{"compound": "bare Ni(111)", "system": "ordered monolayer of the thiol C11H25NS (R-SH → RS* + ½ H2, R = 11-aminoundecyl), 3.85 molecules per nm², 1 per cell", "method": "rev-vdW-DF2", "number of tail bonds in the gauche conformation [per cell]": 0, "⟨N_bonds⟩ (molecule–surface) [per molecule]": 3, "mean bond length between adsorbate S and surface Ni [Å]": 2.19}
{"compound": "the reaction MoO2Br2* → MoO2Br* + Br* on Si-terminated Mo3Si(110) precovered with 5.9 I per nm²", "system": "1.35 nm² cell", "method": "optB88-vdW//rev-vdW-DF2", "remark": "the same calculation in rev-vdW-DF2 missed its lab check on clean surfaces' barriers; the barrier may be far too high, as the path may not begin at the reactant's lowest pose; the layer rearranges into a higher form than its reference, and a lower one may exist; only an estimate, as no saddle converged", "transition-state energy relative to the gas-phase reactant [eV]": -0.28, "change in transition-state energy from the clean surface, with both energies relative to the gas [eV]": 2.59}
{"compound": "amorphous 2:1:3 indium-gallium-zinc oxide", "system": "O atom (bonded to 2 In and 2 Ga; 3.54 Å from the defect) at interstitial H (charge +1; as a hydroxyl; nearest metals Zn at 2.4 Å, Zn at 2.5 Å, In at 2.5 Å, Ga at 2.7 Å and In at 2.7 Å)", "method": "HSE06 on r2SCAN geometries", "remark": "such values missed their lab check; a learned potential made the glass; includes a lasting rearrangement of the glass", "C_Q(¹⁷O) [MHz]": 3.00}
{"compound": "Cl on S's site beside Cl on S's site in the same plane in free-standing monolayer 2H-MoS2", "method": "r2SCAN+rVV10", "remark": "such values missed their lab check", "double donor level (+1/+2) above Ev [eV]": 0.08, "double donor level (+1/+2) below Ec [eV]": 1.69, "(+2/+1) transition level referenced to vacuum [eV]": -6.08, "donor level (0/+1) above Ev [eV]": 1.00, "donor level (0/+1) below Ec [eV]": 0.77, "(+1/0) transition level referenced to vacuum [eV]": -5.16}
{"compound": "α-cristobalite SiO2(101) surface with 4.9 single silanol groups per nm²", "system": "band of the Si-O stretch of OH bonded to Si (mixed with the bend of OH bonded to Si; motion of the slab's own bonds; 6 modes per cell) at the reacting site after the step O-SiMe3* + [AlMe2(OiPr)]2 → O-Al2Me3(OiPr)2* + SiMe4 (earlier: SiMe3(NMe2) binds at O-H and loses NMe2 as HNMe2), cell area 1.6 nm²", "method": "r2SCAN+rVV10", "remark": "such values missed their lab check in r2SCAN+rVV10; the product may have lower forms", "lowest harmonic normal-mode frequency within the band [cm-1]": 894, "maximum harmonic wavenumber among the band's modes [cm-1]": 970, "harmonic frequency (E ⊥ surface) [cm-1]": 914, "band position (harmonic, electric vector parallel to the surface) [cm-1]": 925}
{"compound": "rutile SnO2", "space_group": "P42/mnm", "system": "Nb on Sn's site next to a vacancy of Sn, in its lowest form at each charge", "method": "DFT-r2SCAN", "remark": "not checked against measurements", "lowest principal value of the force dipole tensor at defect charge q = -3, Fermi level at the top of the valence band (positive when it dilates the crystal) [eV]": 4.4, "second-largest principal value of the elastic dipole tensor Pij at q = -3 with the Fermi level at the valence band edge (positive sign for expansion) [eV]": 10.1, "largest eigenvalue of the defect force-dipole tensor at charge -3, with the Fermi level at the valence band edge (positive when the defect expands the lattice) [eV]": 11.7}
{"compound": "clean Mo(110) surface", "system": "band of the in-plane vibration of H bonded to three Mo (the lower in wavenumber of 2 such; one mode per cell) at the reacting site after the step NMe2* → MeN=CH2* + H* (earlier: NMe2 is adsorbed alone), cell area 1.1 nm²", "method": "DFT-PBEsol", "remark": "such values missed their lab check in r2SCAN+rVV10; the product may have lower forms", "band position (harmonic approximation) [cm-1]": 765}
{"compound": "bare (10-10)-oriented β-Si3N4 surface", "system": "surface N atom (bonded to H and 2 Si; donating an H bond to N; level with the adsorbate-free surface's top heavy atom) beside reacted acetic acid (split into C2H3O2 (on Si) and H (on N)), areal coverage of 0.76 per square nanometer", "method": "r2SCAN+rVV10", "remark": "other products may be lower", "nitrogen–hydrogen bond length [Å]": 1.03, "length of the shortest nitrogen–silicon bond [Å]": 1.69, "d_max(N–Si) [Å]": 1.72, "donated H-bond length (H···N) [Å]": 2.05}
{"compound": "HfZrO4", "space_group": "Pc", "system": "W on Hf's site next to Y on Hf's site, polar orthorhombic phase, Hf and Zr in alternate (001) planes, charge 0, spin 1/2, about C1 symmetry, nucleus: Zr with 7 O at 2.03 to 2.27 Å, 3.49 Å from the atom with the most spin", "method": "DFT-HSE06", "remark": "hardly checked against measurements for such a metal; the isotropic part lacks core polarization", "b(⁹¹Zr) (axial hf coupling, A∥ = a + 2b) [MHz]": 0.34}
{"compound": "initially bare rutile GeO2(110), after replacing 3.7 O per nm² by 2 Cl each", "system": "1.07 nm² cell", "method": "r2SCAN+rVV10", "remark": "sensitive to the slab's thickness", "vacuum level shift relative to the unmodified surface, referenced to the electrostatic potential deep in the slab [eV]": 0.00}
{"compound": "HCO adsorbed on Ru(0001) precovered with 1.3 chd per nm²", "system": "1.59 nm² cell, chd: 1,3-cyclohexadiene", "method": "r2SCAN+rVV10//rev-vdW-DF2", "remark": "the same calculation in rev-vdW-DF2 missed its lab check on clean surfaces; an adsorbed state may be short-lived; the search may have missed a lower arrangement of the layer; the clean surface's cell may differ in width", "adsorption energy relative to that on the clean surface (positive = destabilized) [eV]": -0.01}
{"compound": "clean W(110) surface", "system": "C atom (bonded to H, 2 C and Ru; one of 4 alike) of intact adsorbed (2,4-dimethylpentadienyl)(ethylcyclopentadienyl)ruthenium, areal coverage of 0.88 per square nanometer", "method": "r2SCAN on r2SCAN+rVV10 geometries", "remark": "partly dissociated, with a bond stretched by over 18%; a charge-transfer final state, so the main line may lie higher", "q_Bader(C) with the core hole (hole charge included) [e]": -1.26, "increase in the adsorbate's Bader electron population with the core hole (an overestimate of the charge transfer)": 0.80}